According to DFT (PBEsol), Ir4Mg3In5 in P-43m (remark: without LO-TO splitting) has a highest zone-center phonon of 252 cm⁻¹.
At the rVV10 level, MgSbO2F in P2_1/m (remark: without LO-TO splitting) shows a highest zone-center phonon of 638 cm⁻¹.